Computed values

rev-vdW-DF2 run on surface-bound Al(CH₃)BrCl on aluminum-terminated Al₃Ti(110) finished: shortest interfacial Al–Ti bond, adsorbate Al to surface Ti = 2.80 Å, nearest-neighbour distance from adsorbate Al to surface Al = 2.97 Å, shortest interfacial Br–Al bond, adsorbate Br to surface Al = 2.50 Å, shortest interfacial Cl–Al bond, adsorbate Cl to surface Al = 2.34 Å, d(Al–Br) in the adsorbate = 2.62 Å, d(Al–C) in the adsorbate = 1.98 Å